Calculated properties

| formula | space group | case | theory | remark | result |
|---|---|---|---|---|---|
| trigonal SnSeTe | P3m1, No. 156 | - | PET-MAD-S 1.6 (machine-learned potential) | doubtful: it includes the strain energy of another functional's geometry | ΔEf -0.19 eV/atom |
| CuPt-ordered GaAlAs2 | R3m | - | GFN1-xTB (tight binding) | without LO-TO splitting | highest optical phonon frequency at Γ 322 cm-1 |
| trigonal Zr2Pb4C3Ge3 | P3m1, No. 156 | - | LDA | - | density of states within about 0.4 eV of the Fermi energy 0.461 states/eV per atom |
| orthorhombic Ti2CrN3 | Immm, No. 71 | (001) in-plane biaxial strain of -0.8% | PBEsol | - | average volume per atom 8.9 Å3/atom |
| Fe6CoNi | Amm2 | - | vdW-DF | - | magnetization M 2.16 Bohr magnetons per atom |
| hexagonal K6ZnS4 | P63mc, No. 186 | -0.75% strain applied along the [11-20] axis | PBEsol | - | average electron effective mass 0.35 m0 |
| rhombohedral PbSnS2 | R-3m, No. 166 | using the PbSnSe2 cell parameters | r²SCAN | without LO-TO splitting | highest optical phonon frequency at Γ 205 cm-1 |
| MgCd2ZnO4 | P3m1 | -0.5% biaxial strain in the (11-20) plane | AM05 | - | theoretical band gap Eg 0.40 eV |